r2SCAN run on BeZnSe2 in #122 finished: distance between the nearest beryllium and selenium atoms = 2.25 angstrom, distance between the nearest zinc and selenium atoms = 2.45 angstrom
r2SCAN run on SnCdCu2Se3S in #8 finished: distance between the nearest copper and sulfur atoms = 2.28 angstrom, distance between the nearest copper and selenium atoms = 2.43 angstrom, distance between the nearest tin and sulfur atoms = 2.47 angstrom, distance between the nearest cadmium and sulfur atoms = 2.56 angstrom